Formula & Symmetry & System & Method & Remark & Formation enthalpy [eV] \\
\hline
Ti3In & Pm-3n & neutral In-on-Ti antisite, 32-atom cell, Ti-rich & DFT-HSE06 & doubtful: it includes the strain energy of another functional's geometry & 0.62 \\
Y8GeAs4S3 & R-3m & neutral As vacancy (site 1 of 2), 32-atom cell, from the pure elements & DFT-r2SCAN & - & 4.15 \\
tetragonal ordered CdSe0.6Te0.4 & No. 119 & neutral cadmium monovacancy (site 2 of 3), 30-atom supercell, elemental reference states & BEEF-vdW & doubtful: it includes the strain energy of another functional's geometry & 2.64 \\
monoclinic Mo2V2S5Se3 & No. 6 & neutral selenium on the molybdenum site (next to 6 S), 24-atom supercell, elemental reference states & HSE06+D3(BJ) & doubtful: it includes the strain energy of another functional's geometry & 4.89 \\
triclinic Pb8Sn2S5Se5 & No. 2 & neutral tin on the lead site (site 4 of 4), 40-atom supercell, elemental reference states & DFT-PBEsol & - & 0.18 \\
monoclinic Zn2V3MnO8 & No. 12 & neutral oxygen monovacancy (site 3 of 3), 28-atom supercell, elemental reference states & DFT-HSE06 & doubtful: it includes the strain energy of another functional's geometry & 4.92 \\
tetragonal Hf2Pd2Cu2InGa & No. 115 & neutral indium on the gallium site, 32-atom supercell, elemental reference states & DFT-HSE06 & doubtful: it includes the strain energy of another functional's geometry & 0.24 \\
cubic Ba2YPdO6 & No. 225 & neutral palladium monovacancy, 40-atom supercell, elemental reference states & vdW-DF-cx & doubtful: it includes the strain energy of another functional's geometry & 8.50 \\
tetragonal Sr4Au3Bi & No. 139 & neutral bismuth on the strontium site, 32-atom supercell, elemental reference states & PET-OMat-S (machine-learned potential) & - & 1.26 \\
trigonal Hf6Si2P & No. 157 & neutral silicon on the phosphorus site, 54-atom supercell, elemental reference states & DFT-r2SCAN & - & 1.11 \\
monoclinic ZrNbNO3 & No. 4 & neutral nitrogen monovacancy, 24-atom supercell, elemental reference states & DFT-PBEsol & - & 2.99 \\
orthorhombic GeSb2Te4 & No. 55 & neutral tellurium self-interstitial, 28-atom supercell, elemental reference states & optB88-vdW & doubtful: it includes the strain energy of another functional's geometry & 0.49 \\
orthorhombic Sr2Bi3 & No. 52 & neutral bismuth monovacancy (10-fold site), 40-atom cell, Bi-rich growth conditions & DFT-HSE06 & doubtful: it includes the strain energy of another functional's geometry & 1.15 \\
tetragonal YAuGa6 & No. 123 & neutral yttrium on the gallium site (next to 5 Ga), 32-atom supercell, elemental reference states & DFT-PBEsol & - & 0.05 \\
trigonal HfSnS2Te2 & No. 164 & neutral tin on the hafnium site, 24-atom supercell, elemental reference states & DFT-r2SCAN & doubtful: it includes the strain energy of another functional's geometry & 3.36 \\
tetragonal MoPt6Pd & No. 123 & neutral palladium on the molybdenum site, 32-atom supercell, elemental reference states & rev-vdW-DF2 & doubtful: it includes the strain energy of another functional's geometry & 1.00 \\